DFT results

[RPBE ΔSCF on r²SCAN+rVV10 geometries] clean NiSi(010) (Pnma setting, b the shortest axis), surface Ni atom (bonded to 5 Si, and to Sn of the adsorbate; level with the adsorbate-free surface's top heavy atom) beside intact adsorbed Sn(NMe2)4, at a coverage of 0.44/nm² (remark: its lab check passed, but had no case like this; the thin slab distorts; the surface is metastable, as it has a lower form; its calibration, in a metal, may not carry over; at best metastable, as a reacted form is lower): EB(Ni 2p3/2) (EF = 0, calibrated to one experimental line) = 852.87 eV